Computed values

r2SCAN+rVV10//rev-vdW-DF2 predicts that BHCl2 on the (100) surface of rhodium (remark: the same calculation in rev-vdW-DF2 missed its lab check on binding energies) has a G_ads (harmonic), 10 Pa, 200 °C of -1.13 eV, a G_ads (harmonic), 10 Pa, 300 °C of -0.88 eV and a G_ads (harmonic), 10 Pa, 400 °C of -0.63 eV.